First-principles data

Q: What does anisotropic Eliashberg theory in r2SCAN give for Ti₆C₃O₂ (C2/m)?
A: The anisotropic Eliashberg T_c (r2SCAN, with any spin-orbit correction) is 0.0 K.

Task: estimate the anisotropic Eliashberg theory in r2SCAN result for BaPd₂In₃ intermetallic (Cmcm).
Answer: anisotropic Eliashberg T_c (r2SCAN, with any spin-orbit correction) 0.8 K

Task: estimate the anisotropic Eliashberg theory in r2SCAN result for bcc Mo.
Answer: anisotropic Eliashberg T_c (r2SCAN, with any spin-orbit correction) 1.0 K

Task: estimate the anisotropic Eliashberg theory in r2SCAN result for ZnAl intermetallic (R3̄m).
Answer: anisotropic Eliashberg T_c (r2SCAN, with any spin-orbit correction) 0.5 K

Q: What does anisotropic Eliashberg theory in r2SCAN give for Sc3ZrN4 (Pm-3m) (spin-orbit: if heavy)?
A: The anisotropic Eliashberg T_c (r2SCAN, with any spin-orbit correction) is 0.0 K.

Task: estimate the anisotropic Eliashberg theory in r2SCAN result for L12 LaPd₃.
Answer: anisotropic Eliashberg T_c (r2SCAN, with any spin-orbit correction) 0.0 K

Q: What does anisotropic Eliashberg theory in r2SCAN give for vanadium molybdenum boride (VMoB₂) (Amm2) (spin-orbit: if heavy)?
A: The anisotropic Eliashberg T_c (r2SCAN, with any spin-orbit correction) is 1.4 K.

Q: What does anisotropic Eliashberg theory in r2SCAN give for LiNiBe₄ intermetallic (F4̄3m)?
A: The anisotropic Eliashberg T_c (r2SCAN, with any spin-orbit correction) is 3.7 K.

Q: What does anisotropic Eliashberg theory in r2SCAN give for ZrGa intermetallic (I4₁/amd)?
A: The anisotropic Eliashberg T_c (r2SCAN, with any spin-orbit correction) is 0.0 K.

Q: What does anisotropic Eliashberg theory in r2SCAN give for CrB-type NbB?
A: The anisotropic Eliashberg T_c (r2SCAN, with any spin-orbit correction) is 0.0 K.

Q: What does anisotropic Eliashberg theory in r2SCAN give for Sc₂AsS (R3̄m)?
A: The anisotropic Eliashberg T_c (r2SCAN, with any spin-orbit correction) is 0.0 K.

Task: estimate the anisotropic Eliashberg theory in r2SCAN result for Sc₃SeS₂ (P6₃/mmc) (spin-orbit: if heavy).
Answer: anisotropic Eliashberg T_c (r2SCAN, with any spin-orbit correction) 3.9 K

Task: estimate the anisotropic Eliashberg theory in r2SCAN result for Sc₄AsS₃ (R3̄m) (spin-orbit: if heavy).
Answer: anisotropic Eliashberg T_c (r2SCAN, with any spin-orbit correction) 2.9 K

Task: estimate the anisotropic Eliashberg theory in r2SCAN result for Ti₃AlC₂ MAX phase.
Answer: anisotropic Eliashberg T_c (r2SCAN, with any spin-orbit correction) 0.0 K

Q: What does anisotropic Eliashberg theory in r2SCAN give for Ca₆Pd₂Ag intermetallic (P3̄1m)?
A: The anisotropic Eliashberg T_c (r2SCAN, with any spin-orbit correction) is 0.0 K.

Task: estimate the anisotropic Eliashberg theory in r2SCAN result for rock-salt TmP.
Answer: anisotropic Eliashberg T_c (r2SCAN, with any spin-orbit correction) 0.0 K

Q: What does anisotropic Eliashberg theory in r2SCAN give for rock-salt TiC (spin-orbit: if heavy)?
A: The anisotropic Eliashberg T_c (r2SCAN, with any spin-orbit correction) is 0.0 K.

Q: What does anisotropic Eliashberg theory in r2SCAN give for Sr₂CuGa intermetallic (R3m)?
A: The anisotropic Eliashberg T_c (r2SCAN, with any spin-orbit correction) is 0.1 K.

Task: estimate the anisotropic Eliashberg theory in r2SCAN result for ZrZnAl₂ intermetallic (P4/mmm).
Answer: anisotropic Eliashberg T_c (r2SCAN, with any spin-orbit correction) 0.0 K

Task: estimate the anisotropic Eliashberg theory in r2SCAN result for YZr2N3 (P-3m1) (spin-orbit: if heavy).
Answer: anisotropic Eliashberg T_c (r2SCAN, with any spin-orbit correction) 6.4 K

Q: What does anisotropic Eliashberg theory in r2SCAN give for hcp Ru (P6₃/mmc)?
A: The anisotropic Eliashberg T_c (r2SCAN, with any spin-orbit correction) is 1.5 K.

Q: What does anisotropic Eliashberg theory in r2SCAN give for Nb₄GaGeC₂ (P6̄m2)?
A: The anisotropic Eliashberg T_c (r2SCAN, with any spin-orbit correction) is 0.6 K.

Q: What does anisotropic Eliashberg theory in r2SCAN give for BaMg5In2 (Immm) (spin-orbit: if heavy)?
A: The anisotropic Eliashberg T_c (r2SCAN, with any spin-orbit correction) is 0.0 K.

Q: What does anisotropic Eliashberg theory in r2SCAN give for Ti₂Zn₃Al₃ intermetallic (P4mm) (spin-orbit: if heavy)?
A: The anisotropic Eliashberg T_c (r2SCAN, with any spin-orbit correction) is 0.0 K.

Task: estimate the anisotropic Eliashberg theory in r2SCAN result for dysprosium indium germanide (Dy₂InGe₂) (P4/mbm).
Answer: anisotropic Eliashberg T_c (r2SCAN, with any spin-orbit correction) 2.2 K

Q: What does anisotropic Eliashberg theory in r2SCAN give for HoCd₂ intermetallic (P6/mmm)?
A: The anisotropic Eliashberg T_c (r2SCAN, with any spin-orbit correction) is 1.8 K.

Task: estimate the anisotropic Eliashberg theory in r2SCAN result for LiSc₃Rh₄ intermetallic (R3̄m).
Answer: anisotropic Eliashberg T_c (r2SCAN, with any spin-orbit correction) 0.0 K

Q: What does anisotropic Eliashberg theory in r2SCAN give for scandium titanium nitride (ScTi₂N₂) (Immm)?
A: The anisotropic Eliashberg T_c (r2SCAN, with any spin-orbit correction) is 5.1 K.

Q: What does anisotropic Eliashberg theory in r2SCAN give for cubic Laves phase TiCr₂?
A: The anisotropic Eliashberg T_c (r2SCAN, with any spin-orbit correction) is 0.0 K.

Q: What does anisotropic Eliashberg theory in r2SCAN give for LaCu₂Ga₂ intermetallic (I4/mmm) (spin-orbit: if heavy)?
A: The anisotropic Eliashberg T_c (r2SCAN, with any spin-orbit correction) is 2.8 K.

Q: What does anisotropic Eliashberg theory in r2SCAN give for titanium niobium carbide (TiNb₂C₂) (R3̄m) (spin-orbit: if heavy)?
A: The anisotropic Eliashberg T_c (r2SCAN, with any spin-orbit correction) is 0.0 K.

Task: estimate the anisotropic Eliashberg theory in r2SCAN result for LaAg₁₀Al₂ intermetallic (Fmmm).
Answer: anisotropic Eliashberg T_c (r2SCAN, with any spin-orbit correction) 0.0 K